Calculated properties

We ran r2SCAN+rVV10 on a nanosheet of OsTlOCl$_4$ (C2/m) (1-layer) (remark: doubtful) and found that its mean density of states in a window of roughly ±0.2 eV centred on E$_F$ is 0.448 states/eV per atom.